DFT (PBEsol) gives O-site N (next to 1 Ir and 2 Nb) in orthorhombic Ir2NbVO8 (Pmmm) (substitution level 1/16) a unit-cell edge length a of 3.071 Å, a unit-cell parameter b of 6.446 Å, a c-axis length of 6.472 Å, an avg. dopant–NN distance (3 neighbors) of 1.941 Å and a relative change in volume per atom of 0.088 %.
r2SCAN+D3(BJ)-ATM predicts that the (010) face of monoclinic InGaN2 (Cm) (t_film = 5.0 Å) has a valence band maximum below the vacuum level of 5.52 eV.
SevenNet-l3i5+D3(BJ) (machine-learned potential) gives a neutral C interstitial in Ru2GeSi (P21) (32-atom cell, from the pure elements) a defect formation energy of 2.36 eV.
DFT-LDA gives a (10-10)-oriented film of PtTe (thickness of about 7 Å, with substitution of the outermost Te by Se) a vacuum work function of 5.45 eV.
r2SCAN meta-GGA gives monoclinic HfWO5 (Pm) a heat of formation of -2.81 eV/atom.
r2SCAN meta-GGA gives the (100) face of tetragonal YTiGe (P4/nmm) (t_film = 4.0 Å) a vacuum work function of 3.25 eV.
DFT (PBE) predicts that the (11-20) face of rhombohedral Bi (t_film = 13.7 Å) has a surface energy per unit area of 0.38 J m-2. Measurements on Bi (phase not stated) find a mean surface energy of 0.501 J/m² (509 to 518 K).
PBE+rVV10L gives Si-site Ge (next to 4 Hf and 4 Si) in ZrSi2-type HfSi2 (with 5% germanium) a near-Fermi-level density of states (DOS, window half-width ≈ 0.4 eV) of 0.254 states/eV per atom.
DFT (PBE) gives orthorhombic CoNiB2 (Amm2) a heat of formation of -0.31 eV/atom.
DFT (PBE) gives the (110) face of GaSb (t_film = 8.8 Å) a conduction band minimum below the vacuum level of 4.01 eV. Experiment gives the (110) surface of GaSb (F-43m) an electron affinity of 4.06 eV (single crystal, (110) face, photoelectric threshold minus gap).
PBE+D3 gives cubic Na3Li5Se4 (P-43m) a V/N of 20.7 Å^3/atom.
HSE06 hybrid DFT gives a 2D sheet of trigonal PtS2 (P-3m1) (number of layers: 3) a conduction band minimum below the vacuum level of 4.76 eV.